Computed values

At the r2SCAN+U level, Mg2Nb2VO8 in C2/c shows an elastic stiffness constant C46 of 4.3 GPa.

According to r2SCAN+rVV10, VTe3 in Cmcm has an elastic stiffness constant C11 of 131 GPa, an elastic stiffness constant C12 of 10.6 GPa, an elastic stiffness constant C13 of 26.5 GPa, an elastic stiffness constant C22 of 35.9 GPa, an elastic stiffness constant C23 of 25.4 GPa and an elastic stiffness constant C33 of 148 GPa.

At the r²SCAN level, monoclinic As4HfPd4Zr2 in Pm, no. 6 shows an elastic stiffness constant C46 of -0.5 GPa.

At the r²SCAN level, Ti3RhIr2 in Cmmm shows an elastic stiffness constant C44 of 69.8 GPa, an elastic stiffness constant C55 of 69.4 GPa and an elastic stiffness constant C66 of 120 GPa.